DFT results

| crystal | symmetry | case | functional | result |
|---|---|---|---|---|
| TiNi₂Al₅ | I4/mmm | (1 0 0) facet, 5.9 Å film | LDA | DOS near E_F (about ±0.2 eV) 0.496 states/eV per atom |
| ZrPdAl₅ | P4/mmm | substitutional platinum impurity at the palladium site, 1 in 4 | optB88-vdW | DOS near E_F (about ±0.4 eV) 0.388 states/eV per atom |